First-principles data

LaCdAs₂ (P2₁/m); r2SCAN+rVV10; total magnetic moment per atom 0.0 μB/atom
rhombohedral YOCl; vdW-DF-cx; theoretical density 4.01 g/cc; energy above the lowest-energy combination of other phases -111 meV/atom